Calculated properties

InMe3 adsorbed on Si(100)-(2×1), with one Br on each dimer atom, molecular adsorption, coverage 0.85 nm⁻² by r2SCAN+rVV10 (remark: at best metastable, as a reacted form is lower in r2SCAN+rVV10) → E_def(surface) 0.01 eV, adsorbate distortion energy 0.01 eV, E_int between the deformed adsorbate and surface -0.51 eV, nonlocal dispersion contribution to the adsorption energy -0.28 eV
Zr(NMe2)4 adsorbed on bare Cu2O(111), molecular adsorption, coverage 0.81 nm⁻² by r2SCAN+rVV10 → E_def(surface) 1.18 eV, adsorbate distortion energy 2.76 eV, E_int between the deformed adsorbate and surface -8.04 eV, nonlocal dispersion contribution to the adsorption energy -1.08 eV
HBr/fluorinated anatase-TiO2(001), 4.7 nm⁻² terminal F, molecular adsorption, coverage 0.78 nm⁻² by r2SCAN+rVV10 (remark: the real surface's reconstruction is left out) → E_def(surface) 0.70 eV, adsorbate distortion energy 0.06 eV, E_int between the deformed adsorbate and surface -1.22 eV, nonlocal dispersion contribution to the adsorption energy -0.22 eV, ZPE change on adsorption 0.05 eV, highest-frequency harmonic mode of the adsorbate 1808 1/cm
N2H4 adsorbed on hydroxylated monoclinic HfO2(-111), with 2.3 terminal OH, 2.3 bridging OH and 2.3 H2O per nm², coverage 0.76 per nm², intact by r2SCAN+rVV10 → E_def(surface) 0.34 eV, adsorbate distortion energy 0.02 eV, E_int between the deformed adsorbate and surface -1.88 eV, nonlocal dispersion contribution to the adsorption energy -0.24 eV, ZPE change on adsorption 0.11 eV, highest-frequency harmonic mode of the adsorbate 3507 1/cm